Simulation summary

| formula | space group | system | functional | remark | result |
|---|---|---|---|---|---|
| 4H-Ge | P6_3/mmc, hexagonal | electrons as charge carriers | r²SCAN+SOC | The undoped crystal's own electrons and holes change the coefficient by 10 μV/K or more up to 10¹⁹ per cm³ at 600 K and up to 10¹⁹ at 900 K, and the second set's often at heavier doping and lower temperature too. Those values hang on the gap, and on giving electrons and holes the same relaxation time. r2SCAN usually makes a gap too narrow. HSE06 gives these bands a gap of 0.53 eV | highest power factor over relaxation time (with a coefficient of at least 100 microvolt per K, 300 K) 3.8 ×10¹⁰ W/(m K² s) |
| ZrTe5 | Cm | - | r²SCAN+rVV10 and r²SCAN | signs depend on the cell's orientation | piezoelectric strain coefficient (d31) 8.6 pC/N; piezoelectric strain coefficient (d32) -1.4 pC/N; piezoelectric strain coefficient (d33) 5.7 pC/N; piezoelectric strain coefficient (d35) -13.8 pC/N |
| BaMn2O3 | Immm | - | r²SCAN+U | - | nearest neighbours (Mn–O) 2.06 Å; nearest neighbours (Ba–O) 2.82 Å |
| α-TeO2 | - | - | DFT-r2SCAN | - | rms displacement along one axis (O, 0 K) 6.4 pm; rms displacement along one axis (O, 300 K) 11.6 pm; rms displacement along one axis (Te, 0 K) 3.5 pm; rms displacement along one axis (Te, 300 K) 8.7 pm |
| tetragonal Ca1 Cu2 O2 | I4_1/amd, tetragonal | electrons as charge carriers | r²SCAN+SOC | - | Seebeck coefficient at 300 K (doping 1e+18 per cm³) -322 μV/K; Seebeck coefficient at 300 K (doping 1e+19 per cm³) -144 μV/K; Seebeck coefficient at 300 K (doping 1e+20 per cm³) -39 μV/K |
| monoclinic La2 O11 Te4 | C2/c, monoclinic | - | DFT-r2SCAN | - | mean phonon frequency (La) 134 cm-1; mean phonon frequency (Te) 180 cm-1; mean phonon frequency (O) 393 cm-1 |
| tetragonal Ag2 Ba2 F2 Se1 Te1 | P4mm, tetragonal | - | DFT-r2SCAN | signs depend on the cell's orientation | Pockels coefficient (r13) -1.29 pm/V; Pockels coefficient (r51) -0.61 pm/V; Pockels coefficient (r33) 0.23 pm/V |
| monoclinic ordered Ga0.75Al0.25N | Cm, monoclinic | valence-band holes | r²SCAN+SOC | - | Seebeck coefficient at 900 K (doping 1e+18 per cm³) 786 μV/K; Seebeck coefficient at 900 K (doping 1e+19 per cm³) 588 μV/K; Seebeck coefficient at 900 K (doping 1e+20 per cm³) 391 μV/K; Seebeck coefficient at 900 K (doping 1e+21 per cm³) 200 μV/K |